Compound & Symmetry & Case & Method & Remark & Result \\
\hline
amorphous In-Ga-Zn oxide (In:Ga:Zn = 3:2:1) & - & In atom (bonded to 4 O and 1 H; to 6 O without the defect; 1.94 Å from the defect) at an O vacancy holding two H (charge +2; as one H on metal and a hydroxyl; the missing O was bonded to 2 In and 1 Ga; nearest metals In at 2.0 Å, In at 2.1 Å, Ga at 2.8 Å, Ga at 3.0 Å and Ga at 3.4 Å) & LAK on r2SCAN geometries & such values missed their lab check, which had only other elements; a learned potential made the glass & ¹¹⁵In quadrupolar coupling constant C_Q 346 MHz \\
amorphous oxide with a metal composition of In:Ga:Zn = 1:3:6 & - & O atom (bonded to 1 In, 1 Ga and 1 Zn at 1.81 to 2.11 Å), pristine structure from quench run 6 & r2SCAN with semicore states & such values missed their lab check; a learned potential made the glass & ¹⁷O quadrupole coupling constant (C_Q) 4.50 MHz \\
perovskite CaTiO$_3$:K,Ta with 1 K_Ca and 1 Ta_Ti per 8 formula units & - & stress-free P1 structure, one SQS configuration, axes of the pseudocubic cell with a ≤ b ≤ c & LDA & not checked against measurements; the perovskite cell's tilts and polarity may come from its cation order & average cation–anion–cation bond angle between linked octahedra 155.0 deg; largest deviation of α, β or γ from 90° 0.9 deg \\
amorphous In-Ga oxide (In:Ga = 2:1) & - & O atom (bonded to 2 In and 1 Ga at 1.83 to 2.14 Å), defect-free, quenched sample 4 & LAK on r2SCAN geometries & such values missed their lab check; a learned potential made the glass & ¹⁷O quadrupole coupling constant (C_Q) 5.12 MHz \\
HfZrO4 & Pc & C on O's site next to F on O's site, polar orthorhombic phase, Hf and Zr in alternate (001) planes, charge 0, spin 1/2, on the O site with 1 Hf and 2 Zr at a mean 2.11 Å and the O site with 2 Hf and 2 Zr at a mean 2.19 Å, about C1 symmetry, nucleus: O with 2 Zr at 2.00 to 2.19 Å and 1 Hf at 2.16 Å, 2.81 Å from the atom with the most spin & r2SCAN on HSE06 geometries & this charge is never the stable one; in a test radical the isotropic part was over 25% off the all-electron value & ¹⁷O isotropic hyperfine coupling constant -8.83 MHz; ¹⁷O dipolar hyperfine coupling T (A∥ = a$_{iso}$ + 2T) -3.35 MHz \\
amorphous Ga-Zn oxide (Ga:Zn = 1:1) & - & Zn atom (bonded to 4 O at 1.95 to 2.03 Å), defect-free, quenched sample 4 & r2SCAN with semicore states & such values missed their lab check; a learned potential made the glass & ⁶⁷Zn NMR quadrupolar coupling parameter C_Q 14.1 MHz \\
a Ga dangling bond (backed by three N) near the interface of SiO2 on the polar faces of Al0.25Ga0.75N & - & 0.6 Å into the Al0.25Ga0.75N from interface 1, the metal face, (0001), of Al0.25Ga0.75N against SiO2, total charge 0, reaction: Ga-H + H′2 → Ga-H′ + HH′ & r2SCAN & one path at one site in one model; more than one step, with one saddle converged; not checked against measurements & E$_{TS}$ − [E(neutral passivated site) + E(H$_2$, gas)] 0.54 eV \\
luzonite Ga3AlAs4 & P-43m & interstitial Mg, an ordered alloy & r2SCAN & - & net atomic charge of Mg from Bader analysis, defect charge state +2 1.65 e \\
In-Zn-O in the amorphous phase (In:Zn at. ratio 5:1) & - & O atom (neighbours Zn at 1.86 Å (which has 4 O), Zn at 2.01 Å (5 O), In at 2.12 Å (5 O), In at 2.27 Å (5 O); 2.72 Å from the defect) at an O vacancy (charge 0; the missing O was bonded to 2 In and 2 Zn; nearest metals In at 1.6 Å, Zn at 1.9 Å, In at 2.2 Å, Zn at 2.7 Å and In at 3.8 Å) & r2SCAN with a full core hole & such values missed their lab check; a learned potential made the glass; it may ionize in a larger cell & shift in the O K-edge absorption threshold with respect to the same atom without the defect 0.00 eV; defect-induced shift of the same atom's O K-edge absorption centroid -0.03 eV \\
MoF(ads) → Mo(ads) + F(ads) on Mo$_3$Si(110) (Si termination) with 14.8 Si nm⁻² preadsorbed & - & cell cross-section 1.35 nm^2 & r2SCAN+rVV10//rev-vdW-DF2 & the same calculation in rev-vdW-DF2 missed its lab check on clean surfaces' barriers; the surface itself rearranges; the layer has a lower arrangement that the search missed; the barrier may be too high, as the path starts above the reactants' lowest state; the saddle has no imaginary mode on a rigid slab; a lower path, on which other bonds change too, may exist & reaction barrier measured from the adsorbed reactant 0.92 eV \\
cubic niobium nitride & Fm$\bar{3}$m & [111] tensile test at a constant confining pressure of 4 GPa, other stresses relaxed, stress and strain measured from the hydrostatically compressed state & r2SCAN & in r2SCAN the structure is unstable, or nearly so, even before it's strained & true stress in tension at 30% strain 73.9 GPa; true stress in tension at 32.5% strain 80.8 GPa; true stress in tension at 35% strain 87.2 GPa; true stress in tension at 37.5% strain 92.8 GPa; true stress in tension at 40% strain 97.5 GPa; true stress in tension at 42.5% strain 101.3 GPa \\
α-cristobalite SiO2(101) with 4.9 single silanols per nm² & - & band of the O-H stretch of OH bonded to Si (the higher in wavenumber of 2 such; one mode per cell) at the reacting site after the step O-SiMe3* + Si2Cl6 → O-Si(SiCl3)Cl2* + SiMe3Cl (earlier: SiMe3(NMe2) binds at O-H and loses NMe2 as HNMe2; SiCl3 = trichlorosilyl), 1.6 nm² cell & r2SCAN+rVV10 & such values missed their lab check in r2SCAN+rVV10; the product may have lower forms & harm. freq. 3836 1/cm; 0→1 transition wavenumber (Morse oscillator estimate) 3650 1/cm; vibrational wavenumber in the harmonic approximation with hydrogen exchanged for deuterium 2793 1/cm \\
orthorhombic titanium digermanide & Fddd & glide on (011) with slip vector 1/2[01$\bar{1}$], 2.18 Å gap between the atomic planes sheared past each other, unit cell with b < a < c & PBEsol on r2SCAN geometries & not checked against measurements & γ$_{us}$ (normal relaxation only) 1430 mJ/m² \\
polar orthorhombic (Pca21) Hf0.5Zr0.5O2 with La on 6.25% of the cation sites and Cl on 3.12% of the anion sites & - & stress-free, one quasi-random Hf15Zr15La2O62Cl2 cell, single domain, axis 1 the long one and 3 along the polarization as counted from fluorite & r2SCAN+rVV10 & - & electronic (clamped-ion) part of the piezoelectric coefficient e33 0.57 C/m²; e33 (internal-strain contribution) -2.08 C/m²; unrelaxed-ion elastic constant C33 403 GPa \\
amorphous Ga-Zn oxide (Ga:Zn = 1:5) & - & Zn atom (bonded to 4 O at 1.88 to 2.27 Å), defect-free, quenched sample 5 & LAK on r2SCAN geometries & such values missed their lab check; a learned potential made the glass & ⁶⁷Zn NMR quadrupolar coupling parameter C_Q 27.0 MHz \\
asymmetric 52.2° Σ75 CSL boundary (3 $\bar{4}$ 0)/(2 $\bar{1}$1 10) decorated with sulfur in RuAl (structure type CsCl) & - & minimum-energy arrangement found, solute density 3.0 atoms nm⁻² & r2SCAN & not checked against measurements; the solute changed the boundary's structure; counted from an added atom in the bulk, though it's lower there on a host's site & segregation energy from an interstitial site in bulk RuAl (negative if bound) (mean per solute atom) -3.96 eV \\